{"compound": "[In(SO4)(H2O)5]+ in water", "system": "octahedral, singlet, ligand bound by 1 sulfuryl O; ligand, in any protonation state: sulfate", "method": "B3LYP-D4/C-PCM with 12 explicit outer waters", "mean bond length from In to the ligand's sulfuryl O [Å]": 2.162, "⟨r(In–OH2)⟩ [Å]": 2.193, "number of H-bonds donated by the solute to the outer waters": 8, "number of H-bonds accepted from outer-shell waters": 4}
{"compound": "[In(SO4)(OH)(H2O)4] dissolved in water", "system": "octahedral, singlet, ligand bound by 1 sulfuryl O; ligand, in any protonation state: sulfate", "method": "B3LYP-D4/C-PCM with 12 explicit outer waters", "mean bond length from In to the ligand's sulfuryl O [Å]": 2.212, "average In–O(hydroxide) bond length [Å]": 2.099, "⟨r(In–OH2)⟩ [Å]": 2.221, "number of H-bonds donated by the solute to the outer waters": 6, "number of H-bonds accepted from outer-shell waters": 6}